Calculated properties

Calculations on Ir4PtBe7 (P4/mmm) with DFT (PBE) yield a heat of formation of -0.6 eV/atom.